crystal & symmetry & case & method & remark & result \\
\hline
alpha-quartz SiO2 & #154 & pair made of an oxygen vacancy and a germanium-for-silicon substitution (V_O–Ge_Si), charge state 0 & DFT-r2SCAN & such values missed their lab check & initial-state O 1s binding-energy shift from the perfect crystal (one atom 3.3 Å from the defect's centre) 0.10 eV; initial-state O 1s binding-energy shift from the perfect crystal (one atom 3.4 Å from the defect's centre) -0.07 eV; initial-state O 1s binding-energy shift from the perfect crystal (one atom 3.5 Å from the defect's centre) 0.04 eV; initial-state O 1s binding-energy shift from the perfect crystal (one atom 3.7 Å from the defect's centre) 0.06 eV \\
monoclinic HfO2 & #14 & pair made of a silicon-for-hafnium substitution and a nitrogen-for-oxygen substitution (Si_Hf–N_O), charge state -1, at the O site coordinated by 4 Hf at 2.14–2.25 Å & DFT-r2SCAN & such values missed their lab check & initial-state O 1s binding-energy shift from the perfect crystal (one atom 1.9 Å from the defect's centre) 0.22 eV; initial-state O 1s binding-energy shift from the perfect crystal (one atom 2.1 Å from the defect's centre) 0.33 eV; initial-state O 1s binding-energy shift from the perfect crystal (one atom 2.5 Å from the defect's centre) 0.28 eV; initial-state O 1s binding-energy shift from the perfect crystal (one atom 2.6 Å from the defect's centre) -0.80 eV; initial-state O 1s binding-energy shift from the perfect crystal (one atom 2.7 Å from the defect's centre) -0.89 eV; initial-state O 1s binding-energy shift from the perfect crystal (one atom 3.1 Å from the defect's centre, the lower in value of 2 sorts there) -0.90 eV \\
HfZrO4 & #7 & pair made of a hydrogen interstitial defect and a gallium-for-hafnium substitution (H_i–Ga_Hf), polar orthorhombic phase, alternating Hf/Zr (001) layers, charge state -2 & DFT-r2SCAN & such values missed their lab check & initial-state O 1s binding-energy shift from the perfect crystal (one atom 4.5 Å from the defect's centre) -0.40 eV; initial-state O 1s binding-energy shift from the perfect crystal (one atom 4.7 Å from the defect's centre) -0.40 eV \\
corundum (Al2O3) & - & pair made of an oxygen vacancy and a carbon-for-aluminum substitution (V_O–C_Al), charge state +3 & DFT-r2SCAN & such values missed their lab check & initial-state O 1s binding-energy shift from the perfect crystal (one atom 3.1 Å from the defect's centre, the higher in value of 2 sorts there) -0.64 eV; initial-state O 1s binding-energy shift from the perfect crystal (one atom 3.6 Å from the defect's centre) 1.51 eV; initial-state O 1s binding-energy shift from the perfect crystal (mean over 2 atoms 4.3 Å from the defect's centre) 1.57 eV; initial-state O 1s binding-energy shift from the perfect crystal (one atom 4.5 Å from the defect's centre) 1.57 eV \\
InGaZnO4 & P2/m & Li on Zn's site next to Sn on In's site, Ga and Zn ordered in rows, charge 0, on the In site with 6 O at 2.17 to 2.23 Å & DFT-r2SCAN & such values missed their lab check & initial-state O 1s binding-energy shift from the perfect crystal (one atom 3.1 Å from the defect's centre, the higher in value of 2 sorts there) 0.32 eV; initial-state O 1s binding-energy shift from the perfect crystal (one atom 3.7 Å from the defect's centre) 0.41 eV; initial-state O 1s binding-energy shift from the perfect crystal (one atom 4.0 Å from the defect's centre) -0.48 eV \\
rutile SnO2 & - & hydrogen interstitial defect (H_i), charge state +1 & DFT-r2SCAN & such values missed their lab check & initial-state O 1s binding-energy shift from the perfect crystal (mean over 2 atoms 3.5 Å from the defect's centre) 0.44 eV \\
baddeleyite (ZrO2) & - & pair made of a hydrogen interstitial defect and an oxygen vacancy (H_i–V_O), charge state -1, at the O site coordinated by 4 Zr at 2.15–2.27 Å & DFT-r2SCAN & such values missed their lab check & initial-state O 1s binding-energy shift from the perfect crystal (one atom 3.1 Å from the defect's centre) -0.17 eV; initial-state O 1s binding-energy shift from the perfect crystal (one atom 3.2 Å from the defect's centre, the lower in value of 2 sorts there) -0.23 eV; initial-state O 1s binding-energy shift from the perfect crystal (one atom 3.2 Å from the defect's centre, the higher in value of 2 sorts there) -0.10 eV; initial-state O 1s binding-energy shift from the perfect crystal (one atom 3.4 Å from the defect's centre) -0.10 eV; initial-state O 1s binding-energy shift from the perfect crystal (one atom 3.7 Å from the defect's centre) -0.24 eV; initial-state O 1s binding-energy shift from the perfect crystal (mean over 2 atoms 4.0 Å from the defect's centre) -0.26 eV \\
β-Ga2O3 & - & pair made of an oxygen vacancy and a nitrogen-for-oxygen substitution (V_O–N_O), charge +1, on the Ga site with 4 O at 1.84 to 1.87 Å, the O site with 4 Ga at 1.87 to 2.08 Å and the O site with 4 Ga at 1.87 to 2.08 Å & DFT-r2SCAN & such values missed their lab check & initial-state O 1s binding-energy shift from the perfect crystal (one atom 3.3 Å from the defect's centre, the lower in value of 2 sorts there) 0.47 eV; initial-state O 1s binding-energy shift from the perfect crystal (one atom 3.3 Å from the defect's centre, the higher in value of 2 sorts there) 0.54 eV; initial-state O 1s binding-energy shift from the perfect crystal (one atom 4.1 Å from the defect's centre) 1.07 eV; initial-state O 1s binding-energy shift from the perfect crystal (one atom 4.4 Å from the defect's centre) 0.46 eV \\
rutile GeO2 & P42/mnm & As on Ge's site next to a vacancy of O, charge +1 & DFT-r2SCAN & such values missed their lab check & initial-state O 1s binding-energy shift from the perfect crystal (one atom 2.1 Å from the defect's centre) 0.30 eV; initial-state O 1s binding-energy shift from the perfect crystal (mean over 2 atoms 2.2 Å from the defect's centre) 0.21 eV; initial-state O 1s binding-energy shift from the perfect crystal (one atom 2.3 Å from the defect's centre) 0.36 eV; initial-state Ge 2p binding-energy shift from the perfect crystal (one atom 2.4 Å from the defect's centre) 0.71 eV; initial-state Ge 2p binding-energy shift from the perfect crystal (one atom 2.7 Å from the defect's centre) 0.67 eV; initial-state O 1s binding-energy shift from the perfect crystal (mean over 3 atoms 2.8 Å from the defect's centre) 0.60 eV \\
wurtzite ZnO & #186 & pair made of a magnesium-for-zinc substitution and a lithium-for-zinc substitution (Mg_Zn–Li_Zn), charge state -1 & DFT-r2SCAN & such values missed their lab check & initial-state O 1s binding-energy shift from the perfect crystal (one atom 1.2 Å from the defect's centre) -1.44 eV; initial-state O 1s binding-energy shift from the perfect crystal (one atom 2.1 Å from the defect's centre) -1.06 eV; initial-state O 1s binding-energy shift from the perfect crystal (mean over 2 atoms 2.6 Å from the defect's centre) -0.66 eV; initial-state O 1s binding-energy shift from the perfect crystal (mean over 2 atoms 3.1 Å from the defect's centre) -1.07 eV; initial-state O 1s binding-energy shift from the perfect crystal (one atom 3.4 Å from the defect's centre) -0.59 eV \\